Calculated properties

We ran EAM (force field) on Mo3Ni (Pm-3n) and found that its G_Hill is 94.09 GPa, its VRH Young's modulus is 243.8 GPa, its elastic stiffness c11 is 384.3 GPa, its elastic stiffness c12 is 105.7 GPa, its elastic stiffness c44 is 72.01 GPa and its polycrystalline Poisson's ratio ν (Hill average) is 0.295.